Calculated properties

Within PET-OMat-S (machine-learned potential), Cu₄ZnCdAl₂Te₈ in Amm2 is found to have a VRH shear modulus G of 14.74 GPa, a VRH Young's modulus of 40.10 GPa, a maximum zone-centre vibrational frequency of the computational cell of 311.0 cm⁻¹, a ΔH_mix relative to Cu₂ZnAlTe₄ (I4̄2m) and Cu₂CdAlTe₄ (I4̄2m) of 2.288 meV atom⁻¹, a Voigt-Reuss-Hill Poisson ratio ν_VRH of 0.360 and a polycrystalline longitudinal sound velocity of 3.503 km/s.
Mg₂SeS in Fmm2 was studied in DFT (PBEsol), where its VRH shear modulus G equals 8.28 GPa, its VRH Young's modulus equals 23.18 GPa, its ΔH_mix relative to MgSe (I4̄3m) and MgS (I4̄3m) equals 2.238 meV atom⁻¹, its Voigt-Reuss-Hill Poisson ratio ν_VRH equals 0.399, its polycrystalline longitudinal sound velocity equals 4.765 km/s and its transverse sound velocity vt of the polycrystalline aggregate equals 1.955 km/s.
Within BEEF-vdW, a (100)-oriented surface of LaIr₂In₂ in I4/mmm (d_slab = 4.3 Å) is found to have an electron work function of 3.99 eV.
Within optPBE-vdW, a S substitutional on Se (SSe) in In₃Se₄ in P4̄3m (1-in-16 replacement) is found to have a density of states within about 0.4 eV of the Fermi energy of 0.346 states/eV per atom.
Within r2SCAN+rVV10, the (0001) surface of C40 NbSi2 in P6222 (8.8 Å film) is found to have an electron work function of 4.06 eV. In the lab, NbSi2 (P6222) shows a work function of 4.2 eV.
Cd₄HgZnS₆ in P3m1 was studied in DFT (r2SCAN), where its cell length a equals 4.100 angstrom and its unit-cell parameter c equals 20.20 angstrom.
Within TASK, KScS₂ in R3̄m is found to have a calculated band gap Eg of 2.86 eV.
A Cd substitutional on In (CdIn) in LaPd₃In₂ in P6₃/mmc (25% Cd-doped) was studied in DFT (r2SCAN), where its cell length a equals 4.636 angstrom, its unit-cell parameter c equals 13.22 angstrom, its doped-site bond distance d_avg, averaged over the 7 nearest neighbours equals 2.812 angstrom and its ΔV_atom/V_atom equals -0.393 %.
Within MS-PBEl, a (010)-oriented surface of Sc₃AsTe₃ in P2₁/m (d_slab = 9.9 Å) is found to have an ionisation energy of 5.11 eV.
Ca₃ZrPd₄ in P4/mmm was studied in hybrid DFT (HSE06), where its density of states within about 0.2 eV of the Fermi energy equals 0.441 states/eV per atom.
Cu₂AlGaO₄ in Imm2 was studied in DFT (r2SCAN) (remark: doubtful: two programs disagree under PBEsol), where its reciprocal of the direction-averaged inverse hole effective mass equals 4.181 m0.
Within AM05, HfTiAsP in P63mc is found to have a density of states within about 0.4 eV of the Fermi energy of 0.349 states/eV per atom.